- Zn2HfSnO6 [R3, No. 146], +2% biaxial strain parallel to (0001): HSE06@PBE theoretical energy band gap 4.3 eV
- SrTiO3 [Amm2, No. 38], +2% equibiaxial strain in (010), other strain components zero: DFT-PBEsol theoretical energy band gap 1.9 eV [experiment: unstrained SrTiO3 (Pm-3m): band gap 3.2 eV (298 K)]